Simulation summary

Q: What does r2SCAN give for TiRuV4W2O20 (space group #6)?
A: The E_mix (ref. RuV2WO10 and TiV2WO10, both Pmn21) is -5.122 meV atom⁻¹.